Simulation summary

At the PET-OMAD-S (machine-learned potential) level, the Sc-Ru-Cu-Ga compound Sc<sub>4</sub>RuCu<sub>2</sub>Ga (R-3m) shows a lowest ω<sub>opt</sub>(Γ) (< 0 if imaginary) of 84.34 1/cm.

At the PET-MAD-S 1.6 (machine-learned potential) level, Nb8Rh (I4/mmm) shows a lowest ω<sub>opt</sub>(Γ) (< 0 if imaginary) of 108.0 1/cm.